Calculated properties

Calculations on V_Zn in Zn3BeS4 (No. 121) (site at 0 0 0, multiplicity 2, Wyckoff letter a) with DFT-HSE06 (remark: further charges may be stable) yield a transition level (2+/-) above Ev of 0.80 eV, a transition level (2+/-) below Ec of 3.20 eV, a double acceptor level (-/2-) above Ev of 1.08 eV and a double acceptor level (-/2-) below Ec of 2.92 eV.
Calculations on Li on Sr's site in SrGeO3 (P-1) (site 2i at 0.42 0.84 0.99) with DFT-HSE06 (remark: further charges may be stable) yield an acceptor level (0/-) above Ev of 0.83 eV and an acceptor level (0/-) below Ec of 4.42 eV.
With r2SCAN with HSE06 band edges, we obtain for As_S in KPt2S3 (No. 166) a donor level (+/0) above Ev of 0.59 eV, a donor level (+/0) below Ec of 1.53 eV, an acceptor level (0/-) above Ev of 1.08 eV and an acceptor level (0/-) below Ec of 1.04 eV.
With r2SCAN with HSE06 band edges, we obtain for O vacancy in delafossite LaCuO2 (R-3m) (remark: further charges may be stable) a double donor level (2+/+) above Ev of 1.53 eV, a double donor level (2+/+) below Ec of 2.33 eV, a donor level (+/0) above Ev of 1.90 eV and a donor level (+/0) below Ec of 1.96 eV.
Calculations on V_Sn in tin(II) tetraborate (No. 31) with DFT-HSE06 (remark: further charges may be stable) yield a double acceptor level (-/2-) above Ev of 0.66 eV and a double acceptor level (-/2-) below Ec of 4.14 eV.
With DFT-HSE06, we obtain for In on Rb's site in Rb2In2(Te4O10)(TeO3)2 (P-1) (remark: further charges may be stable) a transition level (2+/0) above Ev of 1.69 eV and a transition level (2+/0) below Ec of 2.62 eV.
With DFT-HSE06, we obtain for a nearest-neighbor C_O–F_O pair in β-gallium sesquioxide (No. 12) (remark: C_O–F_O(+6) may not be converged; C_O–F_O(+5) may not be converged) a transition level (6+/5+) above Ev of 0.47 eV and a transition level (6+/5+) below Ec of 3.71 eV.
With DFT-HSE06, we obtain for a nearest-neighbor Sc_Ga–V_N pair in wurtzite gallium mononitride (No. 186) a triple donor level (3+/2+) above Ev of 0.30 eV, a triple donor level (3+/2+) below Ec of 2.90 eV, a double donor level (2+/+) above Ev of 0.36 eV, a double donor level (2+/+) below Ec of 2.84 eV, a donor level (+/0) above Ev of 2.67 eV and a donor level (+/0) below Ec of 0.53 eV.
Calculations on Ti_i in TiSnO3 (No. 11) with DD-RSH-CAM yield a transition level (4+/3+) above Ev of 1.43 eV and a transition level (4+/3+) below Ec of 2.28 eV.
Calculations on Ba_Au in AuInS (No. 14) with r2SCAN with HSE06 band edges (remark: further charges may be stable) yield a donor level (+/0) above Ev of 1.37 eV and a donor level (+/0) below Ec of 0.02 eV.
With DFT-HSE06, we obtain for F_O in CaCl2-type platinic oxide (remark: further charges may be stable) a donor level (+/0) above Ev of 1.45 eV and a donor level (+/0) below Ec of 0.59 eV.
Calculations on F_O in Y2MoO3(SeO3)3 (No. 2) (2i site at (0.08, 0.6, 0.38)) with DFT-HSE06 yield a donor level (+/0) above Ev of 3.06 eV, a donor level (+/0) below Ec of 1.12 eV, an acceptor level (0/-) above Ev of 3.44 eV and an acceptor level (0/-) below Ec of 0.75 eV.
Calculations on V_O in Ge3O4 (No. 135) (at (x, y, z) = (0.33, 0.83, 0.25), Wyckoff 8g) with r2SCAN with HSE06 band edges (remark: further charges may be stable) yield a double donor level (2+/+) above Ev of 0.61 eV, a double donor level (2+/+) below Ec of 2.56 eV, a donor level (+/0) above Ev of 1.11 eV, a donor level (+/0) below Ec of 2.07 eV, an acceptor level (0/-) above Ev of 2.15 eV and an acceptor level (0/-) below Ec of 1.03 eV.
Calculations on Hf on Li's site in Li2HfO3 (C2/c) (site 4e at 0 0.24 0.25) with DFT-HSE06 yield a transition level (3+/+) above Ev of 4.97 eV and a transition level (3+/+) below Ec of 1.05 eV.
Calculations on V_Sb in Sr4SbAsO (No. 107) with DD-RSH-CAM yield a triple donor level (3+/2+) above Ev of 0.02 eV, a triple donor level (3+/2+) below Ec of 1.93 eV, a double donor level (2+/+) above Ev of 0.81 eV, a double donor level (2+/+) below Ec of 1.14 eV, a donor level (+/0) above Ev of 1.94 eV and a donor level (+/0) below Ec of 0.01 eV.
With DFT-HSE06, we obtain for Mg on Cu's site in chalcopyrite CuInSe2 (I-42d) (remark: further charges may be stable) a donor level (+/0) above Ev of 0.85 eV and a donor level (+/0) below Ec of 0.00 eV.
With r2SCAN with HSE06 band edges, we obtain for Cl_O in AgCu3O2 (No. 166) (remark: further charges may be stable) a donor level (+/0) above Ev of 1.07 eV and a donor level (+/0) below Ec of 0.88 eV.
With r2SCAN with HSE06 band edges, we obtain for O on As's site in CuPt-ordered GaAlAs2 (R3m) (site 3a at 0 0 0.12) (remark: further charges may be stable) a transition level (+/-) above Ev of 1.10 eV and a transition level (+/-) below Ec of 0.61 eV.
Calculations on Al_S in CuAu-ordered copper aluminium disulphide with r2SCAN with HSE06 band edges yield a donor level (+/0) above Ev of 1.13 eV, a donor level (+/0) below Ec of 1.62 eV, an acceptor level (0/-) above Ev of 1.64 eV and an acceptor level (0/-) below Ec of 1.12 eV.
With r2SCAN with HSE06 band edges, we obtain for O_F in Mg2(BO3)F (No. 62) (remark: further charges may be stable) an acceptor level (0/-) above Ev of 2.16 eV and an acceptor level (0/-) below Ec of 4.38 eV.
Calculations on V_P in IrPS (No. 198) with DFT-HSE06 yield a donor level (+/0) above Ev of 1.18 eV, a donor level (+/0) below Ec of 1.54 eV, an acceptor level (0/-) above Ev of 1.62 eV, an acceptor level (0/-) below Ec of 1.09 eV, a double acceptor level (-/2-) above Ev of 2.03 eV and a double acceptor level (-/2-) below Ec of 0.68 eV.
With r2SCAN with HSE06 band edges, we obtain for In_Cd in Na4CdU3N8 (No. 166) (remark: further charges may be stable) a donor level (+/0) above Ev of 1.92 eV and a donor level (+/0) below Ec of 0.36 eV.
Calculations on F_O in Ge2ON2 (No. 36) with r2SCAN with HSE06 band edges yield a transition level (+/-) above Ev of 3.04 eV and a transition level (+/-) below Ec of 1.39 eV.
Calculations on Ta_Cd in wurtzite cadmium(II) selenide (No. 186) with DD-RSH-CAM (remark: further charges may be stable) yield a triple donor level (3+/2+) above Ev of 0.84 eV, a triple donor level (3+/2+) below Ec of 1.26 eV, a double donor level (2+/+) above Ev of 1.22 eV and a double donor level (2+/+) below Ec of 0.89 eV.